Computed values

[PET-MAD-S 1.6 (machine-learned potential)] Ta2NbC3 (No. 71): formation energy = -0.7 eV/atom
[PBE+D3(BJ)] Sb4SSeTe4 (Cm), sheet, 1 layer (remark: doubtful): CBM depth below vacuum = 4.7 eV
[DFT-PBEsol] ordered AlP0.75As0.25 (No. 6), Al_{P}× center (site 1 of 3), 32-atom supercell: calculated largest E_g near the Fermi energy = 0.741 eV, calculated electronic gap between occupied and empty levels = 0.033 eV
[MACE-MPA-0 (machine-learned potential)] Hf2GeSiO8 (No. 119), Va_{Hf}× center (site 2 of 2), 48-site supercell, all Δμ = 0 relative to the elemental phases: E_f = 18.1 eV
[rev-vdW-DF2] HfTaNbC3 (010) (No. 44), 4.5 Å thick film (remark: doubtful: it includes the strain energy of another functional's geometry): specific surface energy = 2.2 J/m²
[DFT-PBEsol] Cs2HfS3 (No. 11): cell volume per atom = 29 Å³/atom
[PBE0@PBE] CsCNS (Pnma): calculated minimum direct energy gap = 6.165 eV
[DFT-r2SCAN] Zr6VTe2 (No. 189): calculated bandgap energy = 0.0 eV
[DFT-PBEsol] Pd2AuSn2 (No. 156), In_{Sn} center (6-fold site), 1 in every 12 substituted: cell parameter a = 4.453 Å, c lattice constant = 5.563 Å, average nearest-neighbor distance at the 6-coordinate dopant site = 2.715 Å, change in cell volume per atom = -0.259 %
[rev-vdW-DF2] HfTaSe4 (No. 164), S_{Se} center (next to 3 Hf), 1 in every 16 substituted: density of states within about 0.4 eV of the Fermi energy = 0.353 states/eV per atom
[DFT-PBEsol] SiGe5 (No. 4): volumetric mass density = 5.432 g cm⁻³, mean NN distance = 2.446 Å, cell parameter a = 5.877 Å, unit-cell parameter b = 5.869 Å, c lattice constant = 6.935 Å, angle β between the conventional lattice vectors a and c = 90.19 °
[DFT-PBEsol] FeCoPtNi (Pmmm): density of states within about 0.4 eV of the Fermi energy = 0.840 states/eV per atom, spin polarization near the Fermi level = -39.79 %, polycrystalline shear modulus in the Voigt-Reuss-Hill approximation = 115.4 GPa, Young's modulus (Voigt–Reuss–Hill average) = 296.8 GPa, largest atomic spin magnetic moment = 2.844 Bohr magnetons, Poisson's ratio from the Hill-averaged bulk and shear moduli = 0.286